With r2SCAN, we obtain for lithium metathioborate (I-42d, no. 122) a bulk modulus K of 74 GPa. Calculations on Ni7Si3 (C2/m, no. 12) with r2SCAN yield a bulk modulus K of 217 GPa. With r2SCAN+rVV10, we obtain for Zn2Ba3As4 (C2/m, no. 12) a bulk modulus K of 47 GPa. With r2SCAN, we obtain for Na2Pt3Al9 (Cmcm) a bulk modulus K of 105 GPa. Calculations on VOs (Pm-3m) with r2SCAN yield a bulk modulus K of 296 GPa. With r2SCAN, we obtain for CsTe4 (P21/c, no. 14) a bulk modulus K of 13 GPa. Calculations on alpha-quartz-type gallium arsenate (P3121, no. 152) with r2SCAN yield a bulk modulus K of 36 GPa. With r2SCAN+D3, we obtain for VZrCl6 (P-31c, no. 163) a bulk modulus K of 17 GPa.